We ran GGA-PBEsol on antisite disorder in RhSi (space group Pnma) (long-range order parameter 0.76, where 1 is ordered and 0 random) (remark: the lattice partly rebuilt itself on relaxing; a cell changed shape, which a film might not allow) and found that its RMS atomic displacement from lattice sites is 0.58 Å and its largest principal strain against the perfect crystal at equal volume (in any cell, uncertain by up to 2 points) is 7.2 %. When a mercury atom occupying a silicon lattice site (Hg_Si) in 4H-SiC (h configuration on the Si sublattice, M(q = -1) = 1 μ_B, M(q = -2) = 0 μ_B) is calculated with HSE, the mass-weighted displacement ΔQ between charge states -1 and -2 is 0.96 amu^½ Å and the largest atomic displacement between the -1 and -2 charge states is 0.05 Å. When H2S adsorbed on β-Si3N4(0001) bearing 6.0 Si–H bonds and 6.0 NH groups per nm² (molecularly adsorbed at 0.67 per nm²) is calculated with CCSD(T)-corrected RPA+rSE//r²SCAN+rVV10 (remark: not checked against measurements), the adsorption energy (negative if bound) is -0.25 eV. We ran r²SCAN+rVV10//rev-vdW-DF2 on the reaction MoH2(Cp)* → MoH2* + (Cp)* on Si-terminated tetragonal MoSi2(112) (remark: the same calculation in rev-vdW-DF2 missed its lab check; a much lower path may exist; the saddle is mainly another motion than the bond's breaking) and found that its intrinsic activation energy of the surface step, from the adsorbed reactant is 1.76 eV. When O-vacancy defect near the interface of an amorphous Al2O3 film on amorphous InGa3Zn2O8 (distance to interface 1 = 4.2 Å, in a-Al2O3, Al coordination number 4) is calculated with TASK (remark: one site in one model; one charge is only metastable; a lower structure may be missing; the same calculation in HSE06 missed its lab check), the defect level (+2/+1) above E_V of a-InGa3Zn2O8 is 3.58 eV and the defect level (+2/0) above E_V of a-InGa3Zn2O8 is 3.11 eV. We ran transition-state theory on r²SCAN+rVV10 on the reaction [C2H3O2]* + AlMe2(OiPr) → Me* + [C2H3O2]AlMe(OiPr)* (AlMe2(OiPr) = isopropoxodimethylaluminium) at a full inhibitor layer of acetic acid (bound by AcOH → C2H3O2* + ½ H2; 7.6 per nm²), less one molecule per cell, on pristine Ru(0001) (1.57 nm² slab cell, gas phase at 10 Pa) (remark: not checked against measurements; the product can fall back, so it assumes a further step that takes 1 s; with estimated vibrations) and found that its log10 of the site-normalised net rate (s⁻¹) at 150 °C, parallel reactions not considered is 4.4, its log10 of the site-normalised net rate (s⁻¹) at 250 °C, parallel reactions not considered is 3.7 and its log10 of the site-normalised net rate (s⁻¹) at 350 °C, parallel reactions not considered is 1.0. When free-standing 2H-MoS2 monolayer containing Sn_Mo beside V_S is calculated with rev-vdW-DF2 (remark: such values missed their lab check), the transition level ε(0/1+) measured from the VBM is 0.06 eV, the transition level ε(0/1+) measured down from the CBM is 1.67 eV, the CTL (+1/0) w.r.t. vacuum is -6.10 eV, the transition level ε(1-/0) measured from the VBM is 0.96 eV, the transition level ε(1-/0) measured down from the CBM is 0.77 eV and the CTL (0/-1) w.r.t. vacuum is -5.20 eV. We ran ωB97M-V without VV10//ωB97X-D3(BJ) on gaseous Ta(vinyl)F4 (name: tetrafluoro(vinyl)tantalum) and found that its dipole moment μ is 2.11 D. We ran ωB97M(2) with measured sublimation enthalpies and rev-vdW-DF2's formation energy of the solid on the reaction TaF5(g) + 39/4 SiH2Cl2(g) → TaSi2(s) + 5/4 SiF4(g) + 13/2 SiHCl3(g) + 13/2 H2(g), per TaF5 consumed (remark: the same calculation in ωB97M-V missed its lab check) and found that its enthalpy change of the reaction at 298 K is -3.46 eV. When a single Si vacancy at the Si-terminated RuSi(210) surface (CsCl type) (unreconstructed surface, lowest-energy termination) is calculated with RPBE (remark: not checked against measurements; this ideal face wouldn't be stable in equilibrium), the ΔE_f^eff vs. stoichiometric bulk at 300 °C is 0.29 eV. We ran r²SCAN on aluminum replacing ruthenium at a Σ5 (310)[001] symmetrical tilt boundary in CsCl-structured RuAl (areal solute density 1.18 atoms/nm²) (remark: not checked against measurements) and found that its minimum E_seg with respect to an equivalent bulk RuAl site (negative if bound) is -1.10 eV. When an arsenic atom occupying an oxygen lattice site (As_O) in wurtzite BeO is calculated with r²SCAN with HSE06 band edges (remark: such peaks were too low in GaN; this method missed its lab check on levels), the emission peak energy for radiative hole capture in charge state -1 is 3.70 eV. We ran r²SCAN on interstitial O in amorphous In-Ga oxide (In:Ga = 3:1) (at a site where it rests at charge 0 as a peroxide ion, with O bonded to Ga at 2.03 Å, Ga at 2.03 Å, In at 2.22 Å, and O bonded to In at 2.25 Å, In at 2.29 Å) (remark: a learned potential made the glass; not checked against measurements, and a related check on crystals missed; a single hole may be bound too weakly; one site in one model) and found that its transition level ε(1-/0) measured down from the CBM is 0.31 eV, its transition level ε(2-/1-) measured down from the CBM is 1.05 eV, its transition level ε(1-/0) measured from the VBM is 1.08 eV and its transition level ε(2-/1-) measured from the VBM is 0.34 eV. When the aqueous equilibrium C3H5N2⁺ ⇌ C3H4N2 + H⁺ (ligand, in any protonation state: imidazole) is calculated with ωB97M-V/SMD//B3LYP-D4 with 12 explicit outer waters (remark: the method's mean absolute error on like measurements is 1.1 log units), the acid dissociation constant (pKa) at 25 °C is 6.6 and the Δ_rG⦵(25 °C) is 37.7 kJ mol⁻¹. When a two-atom system of uncharged Ne and Tl in free space (head-on impact, CM-frame energies, lowest electronic state obtained) is calculated with scalar-relativistic PBE0 (remark: not checked against measurements; lacks spin-orbit coupling, which matters here), the r_min at 1 eV is 2.151 Å, the r_min at 3 eV is 1.860 Å, the r_min at 10 eV is 1.554 Å, the r_min at 30 eV is 1.291 Å and the r_min at 100 eV is 1.012 Å. When aqueous C6H11N3O2²⁺ (singlet, protonated at amine N, carboxyl O and ring N ×2; ligand, in any protonation state: L-histidinate) is calculated with B3LYP-D4/C-PCM with no outer waters, the highest vibrational wavenumber in the harmonic approximation is 3681 cm-1. We ran DD-PBE0 on HSE06 geometries on F on As's site in zinc-blende GaAs (space group F-43m) (charge +1, spin 1/2, about Cs symmetry) (remark: this charge is never the stable one) and found that its summed spin population Σρ(As) is 0.30 electrons, its summed spin population Σρ(F) is 0.08 electrons and its summed spin population Σρ(Ga) is 0.62 electrons. We ran r²SCAN on antimony-doped ZrO2 in the polar Pca2_1 phase, Sb on 6.25% of cation sites with compensating V_O on 1.56% of O sites (zero external stress, one Zr30Sb2O63 SQS supercell, one domain, index 1 for the long axis and 3 for the polar axis, pointing along P relative to fluorite) (remark: not checked against measurements) and found that its piezoelectric tensor element e33 is -1.20 C m⁻², its piezoelectric tensor element e31 is -1.78 C m⁻², its piezoelectric tensor element e32 is -1.63 C m⁻², its piezoelectric tensor element e15 is -0.33 C m⁻² and its piezoelectric tensor element e24 is 0.70 C m⁻². When a gallium atom occupying a silicon lattice site (Ga_Si) in zinc-blende GeSi (ordered cell, defect charge -1, defect density 1e20 cm⁻³, scattering by free carriers not included) is calculated with HSE06 (partly with r²SCAN force constants) + T-matrix and Boltzmann transport (remark: the same calculation in r2SCAN missed its lab check on dopants that give free carriers; the real, disordered material conducts heat much less well), the κ_lat at 300 K with the defects modeled as pure mass disorder is 96.0 W/(m K) and the κ_lat at 300 K with the defect modeled as a pure force-constant perturbation is 108 W/(m K). We ran r²SCAN on Nb on Au's site at the top of the slip by 1/6[11-2] on (111) in Au (space group Fm-3m) (remark: not checked against measurements) and found that its ΔE_seg (site adjacent to the fault plane, nearest position, negative = segregation favored) is 0.122 eV, its minimum segregation energy among sites near the fault, negative if attractive is 0.012 eV and its change in fault energy per 1% of sites, estimated for a dilute random solid solution is 7.2 mJ/m². We ran r²SCAN on r²SCAN+rVV10 geometries on a slab model of the monoclinic ZrO2 (-111) surface (P21/c, free-standing, 5 cation layers) (6 H2O adsorbed on each surface per 44 Å² cell) (remark: not checked against measurements; some molecules are loosely bound and turn easily; sensitive to the arrangement of H) and found that its absolute vacuum-level difference between the two surfaces is 0.01 eV. We ran transition-state theory on rev-vdW-DF2//r²SCAN+rVV10 on the reaction O-H* + AlMe2(OiPr) → O-AlMe(OiPr)* + CH4 (AlMe2(OiPr) = isopropoxodimethylaluminium) at a full inhibitor layer of acetylacetone (enol) (bound by Hacac + OH* → C5H7O2* + H2O; 3.6 per nm²) on amorphous Al2O3 with 7.2 OH per nm² (1.11 nm² cell, gas at 10 Pa) (remark: not checked against measurements; one patch of a glass that a learned potential made; the slab has a lower form; with estimated vibrations) and found that its Arrhenius E_a of the reaction from the adsorbed state at 250 °C is 1.61 eV, its base-10 logarithm of the unimolecular rate constant from the adsorbed state in s⁻¹ at 250 °C is -2.5, its log10(k_rev/s⁻¹) at 250 °C is -4.6 and its base-10 logarithm of the reactive sticking coefficient, 250 °C is -10.5. When Heusler Cu2HfAl (J ⟂ [1-10] within the (110) surface plane, single crystal, Fuchs-Sondheimer-type diffuse surfaces with p = 0) is calculated with r²SCAN + a Boltzmann size-effect model (remark: not checked against measurements; its bulk resistivity comes from a calculation that missed its lab check), the resistivity of a 5 nm wide square wire at 295 K is 27.7 uOhm cm, the resistivity of a 10 nm wide square wire at 295 K is 20.6 uOhm cm and the resistivity of a 20 nm wide square wire at 295 K is 16.8 uOhm cm. We ran r²SCAN on amorphous indium zinc oxide (1:3 In:Zn) with one O replaced by N (O site originally coordinated by four Zn atoms at 1.96, 1.96, 2.00 and 2.05 Å) (remark: a learned potential made the glass; not checked against measurements, and a related check on crystals missed; a single hole may be bound too weakly; one site in one model; the holes would rather be in the valence band) and found that its U_eff is 0.78 eV.